A Nb-on-Zr substitution in tetragonal ordered Hf0.25Zr0.75O2 [I-42m, No. 121] (Wyck. 4d, x/a = 0, y/b = 0.5, z/c = 0.25) was studied in DFT-HSE06, where its emission width at 300 K (hole capture at charge 0) equals 0.70 eV.